Simulation summary

Compound & Symmetry & Theory & Enthalpy of formation [eV/atom] \\
\hline
CsPdTe2 & C2/m & r2SCAN+rVV10 & -0.73 \\